Simulation summary

With RPBE at r²SCAN's lattice, we obtain for a substitutional aluminum dopant in c-silicon (-1 charge state, T_d symmetry) an average Al–Si bond length (4 bonds of the defect Al, 64-site supercell, single k-point) of 2.409 angstrom.